Computed values

[DFT-PBEsol] Mn-decorated (21-31) twin boundary of hcp-Ru, GB solute coverage = 1.07 atoms nm⁻² (remark: the same calculation in r2SCAN missed its lab check): segregation energy from its most stable site in bulk Ru (negative if bound) (most stable site) = -0.32 eV
[DFT-PBEsol] O diffusion along the coincidence interface of Ru(0001) with TiN(001), surface cell ratio 16:11, misorientation 4.3°, ε1 = 3.1% and ε2 = -0.2% in TiN (remark: the same calculation in r2SCAN missed its lab check; an idealized interface): segregation energy from its most stable site in bulk Ru (negative if bound) = -2.26 eV
[DFT-PBEsol] O diffusion along the coincidence interface of Ru(0001) with Si-terminated 3C-SiC(111), surface cell ratio 4:3, misorientation 30°, ε1 = 1.4% and ε2 = 1.4% in SiC (remark: the same calculation in r2SCAN missed its lab check; an idealized interface): segregation energy from its most stable site in bulk Ru (negative if bound) = -2.62 eV